Calculated properties

According to DFT-r2SCAN, an Y_i^{×} center in YCoBN [P4/nmm, #129] (32-atom supercell) has a maximum displacement of a host atom from its unrelaxed position of 0.443 Å.